DFT results

Al2Cu4ZrSc (space group P4/mmm) / r2SCAN / plasma frequency: 4.66 eV / rms Fermi velocity: 7.49 ×10⁵ m/s / resistivity times mean free path: 17.4 ×10⁻¹⁶ Ω m² / lowest plasma frequency: 4.64 eV / highest plasma frequency: 4.66 eV / resistivity times mean free path along best axis: 17.4 ×10⁻¹⁶ Ω m²
LaRhSn (space group Pnma) / r2SCAN / mean Bader charge (La): 1.36 e / mean Bader charge (Rh): -1.21 e / mean Bader charge (Sn): -0.15 e
6H-Ru2FeBa3O9 / HSE06 / sizes of the largest moments within atomic spheres (Fe): 3.94 μB / sizes of the largest moments within atomic spheres (Ru): 1.39 μB / sizes of the largest moments within atomic spheres (O): 0.26 μB
YbLi4N2 (space group I41/amd) / r2SCAN / volume: 12.4 Å³/atom
MnAu14Ge (space group Amm2) / r2SCAN / sizes of spin moments (with spin-orbit coupling, Mn): 4.27 μB
SnPbBr4 (space group P2/m) / r²SCAN+rVV10 / electron mass within layers: 0.33 m_e / electron density of states mass: 0.49 m_e / effective density of conduction states at 300 K: 8.7e+18 per cm³ / distance to the next conduction band: 0.95 eV / hole mass: 1.3 m_e / hole mass within layers: 1.2 m_e
CaTaAsO6 (space group P-31c) / r2SCAN / field gradient Vzz (O): 8.55 ×10²¹ V/m² / field gradient's asymmetry (O): 0.30 / quadrupole coupling size (O): 5.29 MHz / highest NQR line (O): 1.56 MHz
SrZrSi3O9 (space group P-6c2) / r2SCAN / hole mass (in the ab plane): 11 m_e / hole mass (along c): 1.3 m_e
PtNiScY (space group F-43m) / r2SCAN / nearest neighbours (Sc–Ni): 2.89 Å / nearest neighbours (Y–Ni): 2.89 Å / nearest neighbours (Y–Pt): 2.89 Å
SrBaH4 (space group P4/mmm) / HSE06 / theoretical band gap: 1.70 eV
Pd2GdNaF8 (space group I422) / r2SCAN / mean electron effective mass: 1.90 m_e
AgPdV2S4 (space group P-3m1) / HSE06 / theoretical band gap: 0.00 eV
GaZnCuRu (space group Pmmm) / r2SCAN / mean Bader basin volume (Ru): 16.7 Å³ / mean Bader basin volume (Cu): 12.3 Å³ / mean Bader basin volume (Zn): 11.2 Å³ / mean Bader basin volume (Ga): 12.1 Å³
SnTe5 (space group C2/m) / r²SCAN+rVV10 / interband ε2 (0.5 eV): 2.7 / interband ε2 (0.75 eV): 10 / interband ε2 (1 eV): 29 / interband ε2 (1.25 eV): 24 / interband ε2 (1.5 eV): 14 / interband ε2 (2 eV): 28
C14H11LiO4 (space group P-1) / r²SCAN+rVV10 / elastic constant (C24): 2.5 GPa / elastic constant (C25): 2.3 GPa / elastic constant (C26): 2.3 GPa / elastic constant (C34): 8.4 GPa / elastic constant (C35): -2.2 GPa / elastic constant (C36): -1.1 GPa
SrPdO5P (space group C2/c) / r2SCAN / mean Bader basin volume (Sr): 16.1 Å³ / mean Bader basin volume (Pd): 15.6 Å³ / mean Bader basin volume (P): 2.9 Å³ / mean Bader basin volume (O): 13.9 Å³
Os7Sc4Ge6 (space group Im-3m) / r2SCAN / magnetisation: 0.052 T / spin polarisation at Fermi level: -12 %
VPaCl6 (space group C2/m) / r²SCAN+U+rVV10 / sizes of spin moments (with spin-orbit coupling, Pa): 0.89 μB / sizes of spin moments (with spin-orbit coupling, V): 2.45 μB / net spin moment (with spin-orbit coupling): 3.93 μB per formula unit
Ga4Au3PdCa2 (space group P-4m2) / r2SCAN / states at Fermi level with spin-orbit coupling: 0.41 per eV per atom
GaAu6Y2 (space group P-3m1) / r2SCAN / states at the Fermi level: 0.38 per eV per atom
Ba6Si2HBr3 (space group C2/m) / r²SCAN+rVV10 / volume: 37.5 Å³/atom
Mo2NbB4 (space group Immm) / r2SCAN / interband ε2 (0.5 eV): 73 / interband ε2 (0.75 eV): 77 / interband ε2 (1 eV): 58 / interband ε2 (1.25 eV): 45 / interband ε2 (1.5 eV): 36 / interband ε2 (2 eV): 19
Ti4AuZnN2 (space group P-6m2) / r2SCAN / quadrupole coupling size (N): 0.086 MHz / highest NQR line (N): 0.065 MHz
IrRu5Cr2 (space group Amm2) / r2SCAN / states at Fermi level with spin-orbit coupling: 0.57 per eV per atom / cohesive energy with spin-orbit coupling: 5.52 eV/atom
Ag5SeO4F2 (space group Amm2) / r2SCAN / unscreened plasma energy of free electrons: 2.73 eV / least unscreened plasma energy over polarisations: 1.66 eV / lowest plasmon: 1.61 eV / interband onset: 3.09 eV / width of clear window above plasmon: 1.48 eV / sunlight absorbed by an opaque piece: 70 %
NpAg2K2Se4 (space group C2/m) / r²SCAN+rVV10 / sizes of spin moments (with spin-orbit coupling, Np): 2.93 μB
Bi2Ba6SbN (space group P21/c) / r²SCAN+rVV10 / electron mass (along b): 0.18 m_e / electron mass (at 7° from the normal to the bc plane): 0.22 m_e / electron mass (at 7° from c): 0.32 m_e
K2BeCl4 (space group P21/m) / r²SCAN+rVV10 / nearest neighbours (Be–Cl): 2.02 Å / nearest neighbours (K–Cl): 3.03 Å
MoHfPaO6 (space group P-31c) / r²SCAN+U / mean electron effective mass: 24.00 m_e
Pb3O3HCl (space group Pmc21) / r²SCAN+rVV10 shifted to the HSE06 gap / refractive index at long wavelengths: 2.22 / electronic permittivity: 4.93 / refractive index at 589 nm: 2.32 / birefringence at long wavelengths: 0.027 / birefringence at 589 nm: 0.043 / Abbe number: 16
Sn6Ni6Sc (space group P6/mmm) / r2SCAN / mean interband ε2 from 800 to 2500 nm: 32
ZnCdK4Ge2 (space group C2/m) / r2SCAN / mean electron effective mass: 0.63 m_e